Calculated properties

Mo2N5Ti3 [R-3m] by PBEsol -> average volume per atom 9.5 Å³ per atom
GeO8SiSn2 [C2/m] by rigid-ion Morse (force field) -> average volume per atom 10.4 Å³ per atom
Ba2O6SnTi [P4/mmm], +3% biaxial strain in the (001) plane by rigid-ion Morse (force field) -> average volume per atom 13.9 Å³ per atom
Os [P63/mmc], +0.75% biaxial strain in the (0001) plane by r2SCAN -> min. optical phonon freq. at Γ (imag. as negative) 168.1 cm-1